Relaxed structures from a DFT study of the reaction O-H* + Co(iPr-amd)2 → O-Co(iPr-amd)* + HiPr-amd (first ligand exchange; iPr-amd = N,N'-diisopropylacetamidinato) on α-cristobalite SiO2(101) with 4.9 single silanols per nm²

They can include metastable forms and reference structures, such as a clean host or a free molecule. Learned potentials proposed many of the starting structures, and made any amorphous part.

A slab (C16CoH50N4O64Si32, net moment 1 μB), relaxed in r2SCAN+rVV10 with the first 40 atoms held:
167
Lattice="12.8567 0 0 -2.0524 12.6918 0 0 0 27.5" pbc="T T F"
H 7.08 2.814 6
H 3.353 5.987 6
H -0.375 9.16 6
H 8.755 12.333 6
H 1.73 0.184 6.474
H 10.859 3.357 6.474
H 7.132 6.53 6.474
H 3.405 9.703 6.474
O 5.86 1.102 7.332
O 2.133 4.275 7.332
O 11.262 7.448 7.332
O 7.535 10.621 7.332
Si 6.589 2.542 7.355
Si 2.862 5.715 7.355
Si -0.866 8.888 7.355
Si 8.264 12.061 7.355
Si 2.254 0.295 7.843
O 9.267 0.518 7.773
Si 11.383 3.467 7.843
O 5.539 3.691 7.773
Si 7.656 6.64 7.843
O 1.812 6.864 7.773
Si 3.929 9.813 7.843
O 10.941 10.037 7.773
O 0 2.816 7.898
O 9.129 5.989 7.898
O 5.402 9.162 7.898
O 1.675 12.335 7.898
Si 5.232 0.017 8.345
O 2.383 1.84 8.29
Si 1.505 3.19 8.345
O 11.512 5.013 8.29
Si 10.634 6.363 8.345
O 7.785 8.186 8.29
Si 6.907 9.536 8.345
O 4.058 11.358 8.29
O 7.806 2.577 8.414
O 4.078 5.75 8.414
O 0.351 8.923 8.414
O 9.481 12.096 8.414
Si 10.776 11.237 8.85
Si 9.108 1.722 8.852
O 10.408 2.679 8.863
Si 5.376 4.89 8.855
O 6.68 5.845 8.865
Si 1.649 8.065 8.853
O 2.954 9.017 8.865
O -0.774 12.189 8.866
O 5.251 0.653 9.832
O 1.521 3.858 9.808
O 10.683 7.004 9.822
O 6.919 10.16 9.833
O 10.538 10.662 10.34
O 8.945 1.164 10.359
O 5.182 4.307 10.353
O 1.449 7.491 10.352
O 0.161 2.119 11.213
O 9.209 5.321 11.195
Si 9.997 6.734 11.247
O 1.798 11.646 11.23
Si 4.621 0.377 11.295
Si 0.886 3.569 11.254
O 5.49 8.502 11.287
Si 6.275 9.92 11.29
O -0.172 4.736 11.623
O 8.965 7.93 11.572
O 5.277 11.134 11.645
O 3.59 1.565 11.673
Si 9.442 1.378 11.887
Si 5.665 4.499 11.888
Si 1.928 7.682 11.887
Si 11.074 10.825 11.859
O -0.314 10.181 11.991
O 10.919 0.778 12.127
O 7.148 3.903 12.113
O 3.398 7.057 12.112
O 9.548 2.943 12.281
O 2.074 3.633 12.341
Si 8.687 4.303 12.35
O 5.775 6.065 12.269
O 2.042 9.234 12.306
Si 1.206 10.625 12.344
O -1.658 12.38 12.278
O 5.797 0.396 12.406
Si 12.479 1.103 12.365
O 11.14 6.738 12.394
Si 4.937 7.441 12.388
O 7.459 9.926 12.395
Si -0.389 5.88 12.748
Si 8.765 9.041 12.731
O 8.399 0.602 12.839
Si 3.344 2.727 12.775
O 0.878 6.881 12.832
O 10.055 10.015 12.833
Si 5.093 12.276 12.787
O 4.646 3.693 12.855
O -0.12 1.818 13.807
O 8.889 5.042 13.798
O 1.374 11.381 13.751
O 5.088 8.078 13.876
H 8.605 7.322 14.148
O 8.475 8.28 14.147
H 0.787 1.754 14.152
O 2.867 2.134 14.202
H 9.789 4.997 14.151
O -0.721 5.186 14.188
H 5.983 8.271 14.18
H -0.355 4.305 14.333
O 5.016 11.622 14.268
H 4.381 10.911 14.399
H 9.43 11.904 14.454
H 1.021 10.93 14.573
H 3.256 1.383 14.689
H 2.918 9.567 14.88
H 5.376 1.99 15.034
H 10.794 8.421 15.076
C 9.218 12.017 15.516
H 8.134 12.001 15.647
H 11.648 0.3 15.826
H 6.808 1.337 15.815
H -0.612 7.701 15.778
H 3.16 12.317 15.833
C 11.479 8.455 15.925
H 9.509 9.946 15.886
C 5.774 1.643 15.989
H -0.199 2.878 16.019
H 1.221 8.193 15.967
C 2.884 9.49 15.968
C -0.811 9.838 16.036
N 0.501 10.156 15.984
N -1.537 10.928 16.183
H 3.573 8.697 16.26
C 9.866 10.891 16.308
C 1.477 9.153 16.431
H 3.228 10.424 16.415
C 5.004 0.435 16.532
N 3.545 0.537 16.516
Co -0.005 12.023 16.511
H 5.789 2.485 16.68
H 3.647 3.4 16.792
H 10.898 8.197 16.813
N 1.542 1.087 17.102
C 2.798 1.487 17.12
C 0.019 3.054 17.073
H 0.809 3.801 17.144
H 12.424 1.049 17.545
H 11.978 3.463 17.541
C 3.323 2.789 17.638
C 0.4 1.729 17.735
C 9.476 10.925 17.785
H 4.547 12.473 17.842
C 5.535 0.022 17.904
C 1.42 8.988 17.948
H 8.39 10.898 17.896
H 2.569 3.338 18.192
H 4.188 2.633 18.282
H 2.154 8.256 18.292
H 0.429 8.66 18.27
H 9.9 10.073 18.32
H 2.95 11.838 18.276
H 9.849 11.835 18.26
H 1.63 9.944 18.434
H 5.415 0.824 18.636
C 0.527 1.826 19.257
H 1.278 2.552 19.572
H 0.803 0.855 19.672
H 12.429 2.127 19.693

A slab (C16CoH50N4O64Si32, net moment 1 μB), relaxed in r2SCAN+rVV10 with the first 40 atoms held:
167
Lattice="12.8567 0 0 -2.0524 12.6918 0 0 0 27.5" pbc="T T F"
H 7.08 2.814 6
H 3.353 5.987 6
H -0.375 9.16 6
H 8.755 12.333 6
H 1.73 0.184 6.474
H 10.859 3.357 6.474
H 7.132 6.53 6.474
H 3.405 9.703 6.474
O 5.86 1.102 7.332
O 2.133 4.275 7.332
O 11.262 7.448 7.332
O 7.535 10.621 7.332
Si 6.589 2.542 7.355
Si 2.862 5.715 7.355
Si -0.866 8.888 7.355
Si 8.264 12.061 7.355
Si 2.254 0.295 7.843
O 9.267 0.518 7.773
Si 11.383 3.467 7.843
O 5.539 3.691 7.773
Si 7.656 6.64 7.843
O 1.812 6.864 7.773
Si 3.929 9.813 7.843
O 10.941 10.037 7.773
O 0 2.816 7.898
O 9.129 5.989 7.898
O 5.402 9.162 7.898
O 1.675 12.335 7.898
Si 5.232 0.017 8.345
O 2.383 1.84 8.29
Si 1.505 3.19 8.345
O 11.512 5.013 8.29
Si 10.634 6.363 8.345
O 7.785 8.186 8.29
Si 6.907 9.536 8.345
O 4.058 11.358 8.29
O 7.806 2.577 8.414
O 4.078 5.75 8.414
O 0.351 8.923 8.414
O 9.481 12.096 8.414
Si 9.102 1.721 8.845
O 10.408 2.671 8.865
Si 5.377 4.89 8.854
O 6.68 5.848 8.863
Si 1.648 8.064 8.859
O 2.954 9.016 8.865
Si 10.778 11.241 8.855
O -0.771 12.189 8.864
O 5.288 0.646 9.823
O 1.57 3.82 9.826
O 10.672 7.001 9.825
O 6.905 10.153 9.84
O 8.867 1.147 10.334
O 5.19 4.311 10.351
O 1.433 7.513 10.365
O 10.557 10.715 10.369
O 0.113 2.125 11.191
O 9.192 5.325 11.201
O 1.779 11.663 11.229
Si 4.621 0.389 11.262
Si 0.902 3.537 11.262
Si 9.997 6.73 11.257
O 5.468 8.504 11.305
Si 6.259 9.918 11.3
O 3.599 1.597 11.567
O -0.126 4.746 11.571
O 8.991 7.942 11.603
O 5.262 11.132 11.666
Si 9.397 1.35 11.845
Si 5.653 4.508 11.891
Si 1.898 7.687 11.909
Si 11.049 10.901 11.902
O 10.861 0.702 12.005
O 7.135 3.911 12.133
O 3.37 7.066 12.117
O -0.331 10.281 12.073
O 9.529 2.916 12.232
Si 12.38 1.151 12.349
Si 8.683 4.287 12.344
O 5.752 6.072 12.277
O 1.998 9.242 12.341
O 5.77 0.406 12.397
O 2.037 3.528 12.415
O 11.146 6.704 12.395
Si 4.909 7.445 12.405
O 7.441 9.915 12.409
Si 1.214 10.652 12.369
O -1.705 12.445 12.372
Si -0.383 5.839 12.735
O 8.38 0.587 12.841
Si 3.371 2.667 12.762
O 4.617 3.706 12.837
Si 8.768 9.061 12.751
Si 5.056 12.281 12.797
O 0.86 6.867 12.852
O 10.023 10.077 12.851
O 12.504 1.996 13.721
O 8.923 4.988 13.804
O 1.484 11.307 13.83
O 5.032 8.07 13.898
H 1.266 12.237 13.993
O 3.215 1.793 14.11
H -0.509 4.082 14.075
O -0.71 5.033 14.119
H 9.837 4.956 14.12
H 8.668 7.376 14.217
H 5.909 8.332 14.199
O 8.498 8.326 14.183
O 4.927 11.664 14.289
H 4.11 11.192 14.48
H 12.291 1.509 14.597
H 7.943 12.036 14.733
H 10.047 2.352 14.751
H 2.333 4.41 14.828
H -0.5 10.054 14.796
H 2.641 2.046 14.872
H 10.044 9.75 15.557
H -0.715 8.549 15.699
H 8.304 10.563 15.653
C 8.282 11.649 15.697
H 9.075 1.292 15.772
C 9.772 2.13 15.783
C -0.719 9.639 15.778
C 2.174 4.685 15.871
H 1.659 5.647 15.87
N 11.952 0.885 16.037
H 0.374 3.611 16.014
C 9.618 12.229 16.034
H 9.24 2.998 16.179
H 3.149 4.827 16.337
C 10.785 10.116 16.271
H 1.975 10.987 16.299
N 10.718 11.578 16.292
H 3.061 12.374 16.335
H 7.529 11.942 16.43
Co 0.927 0.551 16.538
N 1.808 2.274 16.519
H 0.085 9.936 16.451
C 11.016 1.86 16.629
C 1.303 3.649 16.586
H 11.582 2.796 16.653
C 2.556 11.632 16.958
N 2.718 0.462 17.297
C 2.819 1.778 17.26
H 4.884 2.244 17.533
H 3.317 11.031 17.462
H 10.495 8.467 17.64
C 10.434 9.557 17.647
H 3.806 3.627 17.725
C 3.913 2.567 17.916
H 9.419 9.843 17.934
C 0.936 4.078 18.005
H 0.375 5.015 17.982
C 1.651 12.322 17.974
H 10.058 0.606 18.13
C 10.67 1.509 18.073
H 0.304 10.673 18.325
H 11.118 9.937 18.408
H 10.11 2.321 18.541
H 0.317 3.318 18.485
H 4.333 0.273 18.6
H 1.821 4.236 18.624
H 11.58 1.336 18.652
C 0.955 11.333 18.897
H 3.912 2.405 18.995
H 1.687 10.718 19.424
H 0.342 11.856 19.633

A slab (C16CoH50N4O64Si32, net moment 1 μB), relaxed in r2SCAN+rVV10 with the first 40 atoms held:
167
Lattice="12.8567 0 0 -2.0524 12.6918 0 0 0 27.5" pbc="T T F"
H 7.08 2.814 6
H 3.353 5.987 6
H -0.375 9.16 6
H 8.755 12.333 6
H 1.73 0.184 6.474
H 10.859 3.357 6.474
H 7.132 6.53 6.474
H 3.405 9.703 6.474
O 5.86 1.102 7.332
O 2.133 4.275 7.332
O 11.262 7.448 7.332
O 7.535 10.621 7.332
Si 6.589 2.542 7.355
Si 2.862 5.715 7.355
Si -0.866 8.888 7.355
Si 8.264 12.061 7.355
Si 2.254 0.295 7.843
O 9.267 0.518 7.773
Si 11.383 3.467 7.843
O 5.539 3.691 7.773
Si 7.656 6.64 7.843
O 1.812 6.864 7.773
Si 3.929 9.813 7.843
O 10.941 10.037 7.773
O 0 2.816 7.898
O 9.129 5.989 7.898
O 5.402 9.162 7.898
O 1.675 12.335 7.898
Si 5.232 0.017 8.345
O 2.383 1.84 8.29
Si 1.505 3.19 8.345
O 11.512 5.013 8.29
Si 10.634 6.363 8.345
O 7.785 8.186 8.29
Si 6.907 9.536 8.345
O 4.058 11.358 8.29
O 7.806 2.577 8.414
O 4.078 5.75 8.414
O 0.351 8.923 8.414
O 9.481 12.096 8.414
Si 9.103 1.721 8.847
O 10.408 2.673 8.864
Si 5.378 4.891 8.856
O 6.68 5.848 8.863
Si 1.648 8.065 8.859
O 2.955 9.016 8.865
Si 10.777 11.24 8.852
O -0.772 12.188 8.865
O 5.293 0.642 9.825
O 1.555 3.809 9.836
O 10.666 7.016 9.815
O 6.91 10.16 9.835
O 8.886 1.152 10.341
O 5.198 4.315 10.356
O 1.439 7.521 10.369
O 10.539 10.696 10.355
O 0.1 2.138 11.236
O 9.209 5.328 11.203
Si 9.987 6.747 11.243
O 1.76 11.682 11.234
Si 4.621 0.397 11.265
Si 0.902 3.544 11.285
O 5.465 8.517 11.294
Si 6.255 9.93 11.289
O 3.615 1.622 11.557
O -0.112 4.765 11.602
O 8.959 7.943 11.58
O 5.258 11.147 11.642
Si 9.405 1.358 11.857
Si 5.662 4.521 11.896
Si 1.904 7.709 11.912
Si 11.044 10.875 11.882
O 10.865 0.704 12.042
O -0.336 10.249 12.031
O 7.146 3.931 12.145
O 3.374 7.086 12.129
O 9.537 2.923 12.244
O 5.755 6.088 12.274
O 2.007 9.265 12.34
O -1.699 12.418 12.344
O 5.765 0.4 12.407
Si 12.394 1.128 12.377
O 2.046 3.53 12.433
Si 8.697 4.298 12.354
O 11.149 6.762 12.367
Si 4.916 7.461 12.402
O 7.435 9.935 12.401
Si 1.193 10.661 12.363
Si -0.396 5.888 12.731
Si 8.748 9.058 12.733
O 8.371 0.604 12.842
Si 3.386 2.675 12.767
O 4.625 3.723 12.846
O 10.02 10.053 12.839
Si 5.061 12.283 12.788
O 0.862 6.897 12.857
O -0.289 1.913 13.775
O 8.948 5.004 13.809
O 1.409 11.312 13.83
O 5.062 8.099 13.89
H 1.246 12.256 13.977
O 3.269 1.764 14.095
H 9.872 4.989 14.105
O -0.801 5.135 14.122
H -0.467 4.231 14.21
H 8.66 7.369 14.2
H 5.956 8.3 14.191
O 8.449 8.311 14.155
O 4.968 11.636 14.271
H 4.254 11.008 14.419
H -0.677 9.63 14.492
H 12.453 1.401 14.642
H 8.082 12.022 14.737
H 2.783 1.935 14.934
H 10.314 2.311 14.9
H 1.84 4.023 15.086
H 10.032 9.604 15.483
C -0.727 9.387 15.551
H 8.366 10.515 15.625
H -0.672 8.3 15.652
C 8.404 11.599 15.693
H 9.284 1.278 15.893
C 10.032 2.07 15.926
H 0.353 3.532 15.896
C 1.321 4.007 16.046
H 0.144 9.831 16.028
C 9.772 12.098 16.034
N 12.17 0.726 16.126
H 2.191 10.427 16.062
C 10.836 9.909 16.153
N 10.844 11.37 16.226
H 3.345 11.731 16.332
H 9.556 2.953 16.357
H 1.151 5.04 16.353
H 7.672 11.917 16.435
Co 1.127 0.23 16.656
N 2.227 1.832 16.724
C 11.261 1.699 16.761
H 11.859 2.609 16.841
C 2.762 10.952 16.828
H 4.863 2.472 16.885
C 2.102 3.243 17.098
H 3.108 3.68 17.144
C 3.263 1.12 17.24
H 3.455 10.25 17.298
N 0.917 12.537 17.273
H 10.546 8.238 17.499
C 10.531 9.33 17.533
C 4.563 1.749 17.645
H 5.356 1.013 17.741
H 9.542 9.649 17.87
C 1.836 11.568 17.871
H 0.501 9.865 17.989
H 10.239 0.414 18.196
C 10.888 1.292 18.185
H 11.259 9.664 18.272
H 0.455 2.974 18.475
C 1.467 3.384 18.481
H 4.47 2.286 18.593
H 2.455 12.102 18.601
H 10.359 2.103 18.689
C 1.07 10.512 18.653
H 11.786 1.054 18.761
H 1.413 4.433 18.781
H 2.041 2.839 19.233
H 1.769 9.888 19.213
H 0.379 10.977 19.358

A slab (C16CoH50N4O64Si32, net moment 3 μB), relaxed in r2SCAN+rVV10 with the first 40 atoms held:
167
Lattice="12.8567 0 0 -2.0524 12.6918 0 0 0 27.5" pbc="T T F"
H 7.08 2.814 6
H 3.353 5.987 6
H -0.375 9.16 6
H 8.755 12.333 6
H 1.73 0.184 6.474
H 10.859 3.357 6.474
H 7.132 6.53 6.474
H 3.405 9.703 6.474
O 5.86 1.102 7.332
O 2.133 4.275 7.332
O 11.262 7.448 7.332
O 7.535 10.621 7.332
Si 6.589 2.542 7.355
Si 2.862 5.715 7.355
Si -0.866 8.888 7.355
Si 8.264 12.061 7.355
Si 2.254 0.294 7.843
O 9.266 0.518 7.774
Si 11.383 3.467 7.843
O 5.539 3.691 7.774
Si 7.656 6.64 7.843
O 1.812 6.864 7.774
Si 3.929 9.813 7.843
O 10.942 10.037 7.774
O 0 2.816 7.898
O 9.129 5.989 7.898
O 5.402 9.162 7.898
O 1.675 12.335 7.898
Si 5.232 0.017 8.345
O 2.383 1.84 8.29
Si 1.505 3.19 8.345
O 11.512 5.013 8.29
Si 10.634 6.363 8.345
O 7.785 8.186 8.29
Si 6.907 9.536 8.345
O 4.058 11.358 8.29
O 7.806 2.577 8.414
O 4.078 5.75 8.414
O 0.351 8.923 8.414
O 9.48 12.096 8.414
Si 9.107 1.72 8.853
O 10.408 2.677 8.863
Si 5.376 4.89 8.855
O 6.679 5.847 8.865
Si 1.649 8.067 8.851
O 2.955 9.017 8.865
Si 10.78 11.238 8.853
O -0.775 12.194 8.864
O 5.267 0.664 9.818
O 1.528 3.844 9.817
O 10.659 7.001 9.826
O 6.905 10.155 9.838
O 5.181 4.304 10.35
O 8.933 1.155 10.355
O 1.434 7.511 10.353
O 10.585 10.665 10.351
O 0.09 2.154 11.219
O 9.162 5.357 11.224
O 1.779 11.664 11.207
Si 4.602 0.398 11.259
Si 0.857 3.579 11.252
Si 9.972 6.76 11.259
O 5.47 8.526 11.324
Si 6.26 9.943 11.302
O 3.563 1.597 11.579
O -0.179 4.771 11.593
O 8.972 7.978 11.596
O 5.26 11.164 11.64
Si 9.408 1.382 11.888
Si 5.643 4.506 11.89
Si 1.908 7.699 11.888
Si 11.079 10.869 11.881
O 10.878 0.773 12.148
O 7.121 3.909 12.141
O 3.371 7.059 12.104
O -0.305 10.255 12.107
O 9.523 2.953 12.253
O 5.746 6.072 12.263
O 2.031 9.249 12.324
O -1.664 12.434 12.262
O 5.759 0.437 12.383
Si 12.43 1.129 12.372
O 2.019 3.607 12.375
Si 8.662 4.312 12.364
O 11.121 6.748 12.4
Si 4.908 7.446 12.398
O 7.443 9.957 12.407
Si 1.242 10.664 12.371
Si 3.322 2.713 12.727
Si -0.407 5.891 12.739
O 8.357 0.618 12.841
O 4.6 3.702 12.837
O 0.852 6.901 12.826
Si 8.762 9.091 12.757
O 10.037 10.086 12.842
Si 5.042 12.302 12.783
O 1.537 11.462 13.743
O -0.175 1.828 13.826
O 8.879 5.011 13.827
O 5.013 8.041 13.905
H 0.743 1.791 14.138
O 2.913 1.973 14.122
H 9.783 4.973 14.167
O -0.719 5.168 14.168
H 8.677 7.415 14.234
H 5.881 8.314 14.223
O 8.479 8.357 14.182
H 3.344 1.128 14.308
H -0.403 4.263 14.275
O 4.907 11.66 14.259
H 4.092 11.206 14.504
H 1.396 11.028 14.65
H -0.698 11.889 14.821
H -0.521 9.426 15.032
H 5.649 1.112 15.137
H 2.508 7.498 15.19
H 6.473 2.653 15.394
H 0.763 7.731 15.363
H 10.724 11.23 15.612
C -1.057 11.38 15.716
C 5.724 1.974 15.807
H 4.763 2.486 15.824
H 5.724 9.975 15.819
C 1.722 7.866 15.854
C -0.35 10.047 15.926
N 1.089 10.305 16.071
C 1.992 9.3 16.184
H 4.263 7.995 16.301
H 7.567 0.065 16.508
N 3.16 9.749 16.607
H -0.877 12.032 16.576
H 1.745 7.247 16.753
C 5.581 9.594 16.83
H 8.259 1.65 16.879
C 4.257 8.859 16.973
H 10.853 9.141 16.983
H 6.414 8.934 17.081
C -0.94 9.333 17.138
C 7.524 0.908 17.2
C 6.116 1.504 17.199
H -0.449 8.378 17.335
Co 2.314 11.414 17.307
H 5.606 10.451 17.509
N 5.152 0.527 17.678
H 6.11 2.378 17.865
H -0.83 9.964 18.023
H 7.801 0.556 18.196
C 4.076 8.377 18.412
H 3.124 7.861 18.551
H 4.881 7.694 18.693
C 4.771 0.451 18.949
H 4.096 9.234 19.089
N 2.022 12.029 19.176
H -0.638 11.998 19.637
H 4.748 2.465 19.661
H 0.726 9.778 19.694
C 5.107 1.486 19.982
H 6.189 1.564 20.103
H 2.097 0.753 20.382
C 1.353 11.711 20.419
C -0.03 12.359 20.47
H 2.247 9.747 20.588
C 1.255 10.197 20.554
H 4.665 1.255 20.947
H 1.94 12.081 21.271
H -0.546 12.123 21.404
H 0.713 9.921 21.46

A slab (C8CoH32N2O64Si32, net moment 1 μB), relaxed in r2SCAN+rVV10 with the first 40 atoms held:
139
Lattice="12.8567 0 0 -2.0524 12.6918 0 0 0 27.5" pbc="T T F"
H 7.08 2.814 6
H 3.353 5.987 6
H -0.375 9.16 6
H 8.755 12.333 6
H 1.73 0.184 6.474
H 10.859 3.357 6.474
H 7.132 6.53 6.474
H 3.405 9.703 6.474
O 5.86 1.102 7.332
O 2.133 4.275 7.332
O 11.262 7.448 7.332
O 7.535 10.621 7.332
Si 6.589 2.542 7.355
Si 2.862 5.715 7.355
Si -0.866 8.888 7.355
Si 8.264 12.061 7.355
Si 2.254 0.295 7.843
O 9.267 0.518 7.773
Si 11.383 3.467 7.843
O 5.539 3.691 7.773
Si 7.656 6.64 7.843
O 1.812 6.864 7.773
Si 3.929 9.813 7.843
O 10.941 10.037 7.773
O 0 2.816 7.898
O 9.129 5.989 7.898
O 5.402 9.162 7.898
O 1.675 12.335 7.898
Si 5.232 0.017 8.345
O 2.383 1.84 8.29
Si 1.505 3.19 8.345
O 11.512 5.013 8.29
Si 10.634 6.363 8.345
O 7.785 8.186 8.29
Si 6.907 9.536 8.345
O 4.058 11.358 8.29
O 7.806 2.577 8.414
O 4.078 5.75 8.414
O 0.351 8.923 8.414
O 9.481 12.096 8.414
Si 9.105 1.719 8.854
O 10.407 2.675 8.866
Si 5.376 4.892 8.86
O 6.681 5.846 8.864
Si 1.648 8.062 8.851
O 2.953 9.017 8.863
Si 10.785 11.237 8.86
O -0.777 12.2 8.861
O 5.192 0.689 9.811
O 1.528 3.864 9.803
O 10.65 7 9.826
O 6.945 10.178 9.822
O 1.438 7.455 10.332
O 8.916 1.151 10.362
O 5.19 4.349 10.376
O 10.639 10.673 10.369
O 0.091 2.177 11.195
Si 0.847 3.612 11.234
O 9.187 5.343 11.247
O 5.485 8.496 11.214
Si 4.554 0.447 11.274
Si 9.975 6.762 11.265
Si 6.268 9.912 11.253
O 1.764 11.708 11.293
O -0.203 4.796 11.56
O 8.965 7.978 11.597
O 5.226 11.11 11.57
O 3.545 1.637 11.687
Si 9.394 1.356 11.898
Si 5.636 4.551 11.924
Si 1.909 7.69 11.864
Si -1.745 10.892 11.912
O 3.387 7.073 12.096
O 10.877 0.791 12.152
O 7.112 3.954 12.186
O 2.047 9.246 12.203
O -0.281 10.31 12.221
O 5.812 0.528 12.303
O 9.456 2.916 12.302
O 5.757 6.114 12.329
O -1.675 12.466 12.277
Si 12.431 1.166 12.36
O 2.007 3.675 12.351
Si 8.663 4.319 12.397
O 11.13 6.781 12.399
Si 4.914 7.49 12.36
O 7.415 9.953 12.392
Si 1.296 10.663 12.475
Si -0.405 5.904 12.727
Si 8.755 9.107 12.743
Si 5.003 12.273 12.66
O 8.369 0.503 12.838
Si 3.29 2.791 12.8
O 0.868 6.894 12.822
O 10.02 10.107 12.828
O 4.59 3.76 12.872
O -0.181 1.915 13.791
O 8.929 5.018 13.85
O 5.081 8.26 13.798
O 1.676 11.232 13.894
H 0.752 1.949 14.069
H 9.855 5.011 14.136
O -0.751 5.147 14.131
H 4.608 10.543 14.052
O 4.559 11.513 14.072
O 2.803 2.204 14.224
H -0.435 4.239 14.221
H 5.977 8.249 14.163
O 8.42 8.386 14.166
H 8.749 7.489 14.29
H 7.224 2.239 14.501
H 3.185 1.468 14.757
H -0.539 11.742 14.919
Co 2.835 12.189 14.967
H 8.268 0.107 15.529
C 7.144 2.621 15.521
H 6.326 3.344 15.539
H 0.836 0.497 15.688
H 8.072 3.141 15.764
C -0.816 12.193 15.872
N 3.55 0.26 16.118
N 5.651 0.797 16.125
H 1.093 10.261 16.319
H -1.608 11.593 16.326
C 8.055 0.493 16.524
C 6.888 1.473 16.491
C 4.525 0.874 16.813
C 0.398 12.249 16.784
H 8.951 0.998 16.89
C 0.843 10.849 17.205
H 5.786 12.342 17.183
H 6.771 1.886 17.5
H 2.182 0.119 17.688
H 0.042 10.339 17.745
H 1.722 10.891 17.852
C 4.35 1.546 18.137
H 4.836 2.521 18.133
H 3.296 1.687 18.362
H 4.802 0.955 18.938

A slab (C8CoH32N2O64Si32, net moment 1 μB), relaxed in r2SCAN+rVV10 with the first 40 atoms held:
139
Lattice="12.8567 0 0 -2.0524 12.6918 0 0 0 27.5" pbc="T T F"
H 7.08 2.814 6
H 3.353 5.987 6
H -0.375 9.16 6
H 8.755 12.333 6
H 1.73 0.184 6.474
H 10.859 3.357 6.474
H 7.132 6.53 6.474
H 3.405 9.703 6.474
O 5.86 1.102 7.332
O 2.133 4.275 7.332
O 11.262 7.448 7.332
O 7.535 10.621 7.332
Si 6.589 2.542 7.355
Si 2.862 5.715 7.355
Si -0.866 8.888 7.355
Si 8.264 12.061 7.355
Si 2.254 0.295 7.843
O 9.267 0.518 7.773
Si 11.383 3.467 7.843
O 5.539 3.691 7.773
Si 7.656 6.64 7.843
O 1.812 6.864 7.773
Si 3.929 9.813 7.843
O 10.941 10.037 7.773
O 0 2.816 7.898
O 9.129 5.989 7.898
O 5.402 9.162 7.898
O 1.675 12.335 7.898
Si 5.232 0.017 8.345
O 2.383 1.84 8.29
Si 1.505 3.19 8.345
O 11.512 5.013 8.29
Si 10.634 6.363 8.345
O 7.785 8.186 8.29
Si 6.907 9.536 8.345
O 4.058 11.358 8.29
O 7.806 2.577 8.414
O 4.078 5.75 8.414
O 0.351 8.923 8.414
O 9.481 12.096 8.414
Si 9.105 1.719 8.854
O 10.407 2.675 8.866
Si 5.376 4.892 8.86
O 6.681 5.846 8.864
Si 1.648 8.062 8.851
O 2.954 9.016 8.863
Si 10.785 11.238 8.86
O -0.776 12.201 8.861
O 5.191 0.688 9.811
O 1.528 3.864 9.803
O 10.65 6.999 9.826
O 6.946 10.178 9.822
O 1.437 7.457 10.332
O 8.916 1.152 10.362
O 5.19 4.349 10.376
O 10.64 10.674 10.369
O 0.094 2.174 11.194
Si 0.848 3.61 11.234
O 9.189 5.341 11.247
O 5.487 8.493 11.214
Si 4.554 0.445 11.274
Si 9.976 6.761 11.265
Si 6.269 9.91 11.253
O 1.766 11.706 11.294
O -0.204 4.793 11.561
O 8.965 7.975 11.597
O 5.226 11.107 11.57
O 3.544 1.634 11.688
Si 9.394 1.355 11.898
Si 5.636 4.55 11.924
Si 1.91 7.689 11.864
Si -1.745 10.89 11.913
O 3.388 7.072 12.094
O 10.877 0.791 12.151
O 7.112 3.954 12.186
O 2.047 9.244 12.208
O -0.281 10.309 12.222
O 5.813 0.526 12.303
O 9.456 2.914 12.306
O 2.009 3.675 12.35
O 5.757 6.113 12.331
O -1.676 12.464 12.281
Si 12.432 1.165 12.36
Si 8.664 4.318 12.397
O 11.131 6.78 12.399
Si 4.914 7.489 12.359
O 7.416 9.952 12.391
Si 1.297 10.663 12.477
Si -0.405 5.902 12.727
Si 8.755 9.105 12.743
Si 5.004 12.27 12.66
O 8.37 0.5 12.838
Si 3.29 2.79 12.801
O 0.87 6.891 12.822
O 10.021 10.104 12.828
O 4.591 3.758 12.872
O -0.181 1.917 13.791
O 8.929 5.02 13.849
O 5.081 8.261 13.797
O 1.676 11.233 13.897
H 4.607 10.538 14.049
H 0.752 1.952 14.068
H 9.854 5.011 14.137
O -0.75 5.145 14.132
O 4.559 11.508 14.071
O 2.802 2.205 14.224
H -0.437 4.236 14.219
H 5.976 8.25 14.162
O 8.42 8.382 14.166
H 8.744 7.483 14.285
H 7.217 2.239 14.492
H 3.182 1.471 14.763
H -0.53 11.73 14.929
Co 2.839 12.187 14.968
H 8.27 0.101 15.509
C 7.15 2.619 15.514
H 6.336 3.345 15.544
H 0.837 0.495 15.672
H 8.083 3.133 15.749
C -0.811 12.196 15.874
N 3.555 0.272 16.109
N 5.658 0.796 16.125
H -1.6 11.6 16.336
H 1.114 10.281 16.364
C 8.063 0.486 16.506
C 6.899 1.469 16.483
C 4.528 0.893 16.802
C 0.402 12.273 16.787
H 8.963 0.987 16.867
C 0.849 10.883 17.236
H 5.797 12.333 17.163
H 6.792 1.878 17.495
H 2.184 0.162 17.679
H 0.045 10.377 17.774
H 1.72 10.941 17.893
C 4.335 1.587 18.112
H 4.92 2.505 18.151
H 3.287 1.837 18.258
H 4.657 0.951 18.941
